ordered AlSb0.125As0.875 [F-43m], interstitial Fe atom, chemically ordered alloy by r²SCAN → distance from the Fe atom to its nearest neighbour, As (charge +2) 2.47 Å, distance from the Fe atom to its nearest neighbour, Al (charge +1) 2.58 Å, distance from the Fe atom to its nearest neighbour, Al (charge 0) 2.51 Å